First-principles data

formula  system  functional  remark  highest harmonic wavenumber of the defect with the host atoms frozen [cm-1]  q_Bader of that N [e]
N occupying the oxygen site in a-InGaZnO4 cooled from the melt at 3 K/ps  charge -1, as a nitride ion, with N bonded to Ga at 1.89 Å, Ga at 1.94 Å, Ga at 1.95 Å, Ga at 2.11 Å  r²SCAN  a learned potential made the glass  679  -1.64